## H-covered diamond(110), neutral P atom on C's site, 1.07 nm² cell
r²SCAN+rVV10 results
remark: a carrier lies partly on the slab's underside; its electronic state is in doubt
mean P–host bond distance with P in the 2nd atomic layer: 1.71 angstrom
average bond length between P in the third atomic layer and its host neighbors: 1.70 angstrom
d̄_P-host, fourth atomic layer: 1.69 angstrom
mean length of the P atom's bonds to the host in the fifth atomic layer: 1.69 angstrom